Calculated properties

Co2N in Pbcn | hybrid DFT (HSE06) | electronic DOS in a window of about ±0.4 eV centered on the Fermi energy 0.464 states/eV per atom
Ta3W3Mo in R3m, #160, (11-20) surface, 6.8 Å thin film | DFT-PBEsol | electronic DOS in a window of about ±0.2 eV centered on the Fermi energy 0.901 states/eV per atom